When Ti3PtS8 (space group R-3m) (under an applied pressure of 4.5 GPa) is calculated with rev-vdW-DF2, the volume is 17.7 Å³ per atom.
When RuCu5Al (space group R3m) is calculated with PET-OMAD-S (machine-learned potential), the formation energy is 0.07 eV per atom.